Computed values

VASP (PBEsol) run on +0.6% strained InP with Cd doping of 5.5 × 10¹⁶ cm⁻³ (remark: the next with an even envelope) finished: energy gap to the next level = 24.7 meV
VASP (r2SCAN) run on −0.4% strained InP with Be doping of 1 × 10¹⁶ cm⁻³ (remark: the next with an even envelope) finished: energy gap to the next level = 13.7 meV
VASP (r2SCAN) run on germanium-doped GaAs with a dopant concentration of 1×10¹³ cm⁻³ under an applied strain of +0.4% (remark: the next with an even envelope) finished: energy gap to the next level = 16.3 meV
VASP (r2SCAN) run on −0.08% strained InP with Hg doping of 1 × 10¹⁶ cm⁻³ (remark: the next with an even envelope) finished: energy gap to the next level = 3.26 meV
VASP (PBEsol) run on Si with 3.5×10¹⁴ cm⁻³ P (remark: the next with an even envelope) finished: energy gap to the next level = 7.21 meV
VASP (PBEsol) run on GaP:Cd (N_Cd = 1.2×10¹⁵ cm⁻³, ε = +0.52%) (remark: the next with an even envelope) finished: energy gap to the next level = 27.4 meV
VASP (PBEsol) run on Si with 9×10¹⁴ cm⁻³ As at +0.1% strain (remark: the next with an even envelope) finished: energy gap to the next level = 6.18 meV
VASP (PBEsol) run on Si with 1×10¹⁶ cm⁻³ Al at +0.6% strain (remark: the next with an even envelope) finished: energy gap to the next level = 28.7 meV
effective-mass theory with HSE06 parameters and dopant level run on magnesium-doped GaP with a dopant concentration of 1×10¹³ cm⁻³ under an applied strain of +0.44% (remark: the next with an even envelope) finished: energy gap to the next level = 25.4 meV
VASP (PBEsol) run on +0.6% strained GaP with C doping of 8 × 10¹⁶ cm⁻³ (remark: the next with an even envelope) finished: energy gap to the next level = 31.3 meV
VASP (PBEsol) run on +0.6% strained GaP with Zn doping of 2 × 10¹⁶ cm⁻³ (remark: the next with an even envelope) finished: energy gap to the next level = 31.7 meV
VASP (r2SCAN) run on Ga-doped Si (5×10¹⁶ cm⁻³) under a strain of +0.6% (remark: the next with an even envelope) finished: energy gap to the next level = 30.4 meV
VASP (PBEsol) run on magnesium-doped GaAs with a dopant concentration of 2.3×10¹³ cm⁻³ under an applied strain of +0.6% (remark: the next with an even envelope) finished: energy gap to the next level = 12.1 meV
VASP (r2SCAN) run on germanium-doped InP with a dopant concentration of 1×10¹³ cm⁻³ under an applied strain of +0.45% (remark: the next with an even envelope) finished: energy gap to the next level = 21.6 meV
VASP (r2SCAN) run on SiC with 1×10¹⁶ cm⁻³ P at +0.6% strain (remark: the next with an even envelope) finished: energy gap to the next level = 32.4 meV
effective-mass theory with HSE06 parameters and dopant level run on magnesium-doped InP with a dopant concentration of 2.3×10¹³ cm⁻³ under an applied strain of +0.6% (remark: the next with an even envelope) finished: energy gap to the next level = 23.1 meV